Simulation summary

Formula & Symmetry & Case & Method & Remark & Result \\
\hline
Cd5Hg3Te8 & Pm & +1.5% isotropic strain within the (010) plane & Stillinger-Weber (force field) & - & energy relative to the unstrained cell 3.344 meV/atom; mean in-plane stress, positive in tension 1.045 GPa \\
Ag11CuSn4 & Amm2 & +2.4% biaxial strain in the (001) plane, other dimensions held & PET-OMat-S (machine-learned potential) & - & energy relative to the unstrained cell 10.34 meV/atom; mean in-plane stress, positive in tension 3.333 GPa \\
KIn2CSb & P4mm & +3% biaxial strain in (001), no Poisson relaxation & DFT-r2SCAN & doubtful & energy relative to the unstrained cell 12.35 meV/atom \\
WSSe & P-3m1 & uniaxial strain ε = -0.75% along [11-20] & optB88-vdW & - & energy relative to the unstrained cell 0.671 meV/atom; uniaxial stress, positive in tension -1.493 GPa \\